1. H3PO2 in Cmc21: r²SCAN+rVV10 magnetic moment per atom 0.00 Bohr magnetons per atom